formula & case & theory & remark & result \\
\hline
interstitial F atom in a symmetric Ru(0001)/amorphous HfO$_2$/Ru(0001) structure & 2.1 Å from the outermost electrode layer at interface 1, areal density 10.5×10¹³ cm⁻² & HSE06 & one site in one model; run without spin & Bader charge transfer from defect to electrode, in electrons gained by the electrode -0.58; Bader charge of the F atom -0.79 e \\
gaseous ZrCl4(OMe2) & name: tetrachloro(dimethyl ether)zirconium & r2SCAN-D4//ωB97X-D3(BJ) & not checked against measurements & vertical IE 10.14 eV; IE_ad 9.58 eV; EA_vert 0.71 eV; adiabatic electron affinity 1.14 eV; vertical detachment energy (VDE) of the anion 1.44 eV \\